DFT results

Compound & Space group & Case & Functional & Mobility of electrons in the photodiode [cm²/(V s)] & Mobility of holes in the photodiode [cm²/(V s)] \\
\hline
Pb2TiO6 & P42/mnm & wavelength: 450, thickness: 1000, diameter: 30, bias: 2, gap: HSE06, bands: semilocal & AMSET (on r2SCAN+U's bands) & 215.2 & 13.6 \\